Computed values

- monoclinic GeSi3C3Sn (C2), under biaxial strain of +3% in the (001) plane: GGA-PBEsol (remark: doubtful: the gap is so narrow that the bands may be inverted) CBM effective mass 0.22 m0
- tetragonal TiZrPb2O6 (P4/mmm): LAK (remark: doubtful) CBM effective mass 0.84 m0